DFT results

* Ca4MnFeN4 [Cm]: DFT-PBEsol (remark: not the ground state) density of electronic states g(E) within roughly 0.4 eV on either side of the Fermi level 0.461 states/eV per atom, spin polarisation in the vicinity of the Fermi level 19.72 %, isotropic shear modulus μ (Hill approximation) 48.11 GPa, polycrystalline Young's modulus (Hill) 121.2 GPa, highest Gamma-point phonon wavenumber of the calculated cell 714.3 cm⁻¹, maximum atom-resolved spin moment 1.576 μB
* In2NAs [P-4m2, no. 115]: DFT-r2SCAN lattice parameter a 3.925 angstrom, cell length c 5.534 angstrom, D_calc 6.206 g cm⁻³, mean nearest-neighbour distance 2.332 angstrom, minimum distance from N to its nearest neighbors 2.252 angstrom, d_max from N to its first coordination shell 2.252 angstrom
* Hf2TiSe6 [R-3]: rVV10 lowest optical phonon frequency at Γ (imaginary shown as negative) 52.19 cm⁻¹
* MoIr3 [P63/mmc], +1.5% biaxial strain in the (0001) plane: DFT-PBEsol calculated bandgap energy 0.00 eV